Simulation summary

Within DFT (PBEsol), a (001)-oriented surface of Sr2TaN3 (space group C2/c, monoclinic) (18.7 Å thick film) is found to have a specific surface energy of 0.94 J m⁻².

Within r²SCAN+SOC, a (101)-oriented surface of MgPd5Al4 (space group P4/mmm, tetragonal) (8.9 Å thick film) (remark: doubtful: it includes the strain energy of another functional's geometry) is found to have a specific surface energy of 1.82 J m⁻².

A (100)-oriented surface of strontium selenite (space group Pnma, orthorhombic) (12.5 Å thick film) was studied in MACE-MPA-0+D3(BJ) (machine-learned potential), where its specific surface energy equals 0.47 J m⁻².

Within DFT (PBEsol), a (11-20)-oriented surface of KLiS (space group P6_3/mmc, hexagonal) (10.4 Å thick film) is found to have a specific surface energy of 0.53 J m⁻².

Within DFT (LDA), a (100)-oriented surface of BaSrSi (space group Pnma, orthorhombic) (16.8 Å thick film) (remark: doubtful: it includes the strain energy of another functional's geometry) is found to have a specific surface energy of 0.77 J m⁻².

Within SevenNet-l3i5 (machine-learned potential), a (11-20)-oriented surface of BaIr2PdGa4 (space group R-3m, rhombohedral) (8.5 Å thick film) is found to have a specific surface energy of 0.80 J m⁻².

Within DFT (r2SCAN), a (11-20)-oriented surface of BaCaZn2Ge2 (space group P-3m1, trigonal) (6.5 Å thick film) (remark: doubtful: it includes the strain energy of another functional's geometry) is found to have a specific surface energy of 0.99 J m⁻².

Within r²SCAN+SOC, a (110)-oriented surface of K2NaRhF6 (space group Fm-3m, cubic) (11.8 Å thick film) (remark: doubtful: it includes the strain energy of another functional's geometry) is found to have a specific surface energy of 0.50 J m⁻².